HfO2 [Pca2_1, #29] | DFT (r2SCAN) | energy relative to the P21/c structure 20.63 meV/atom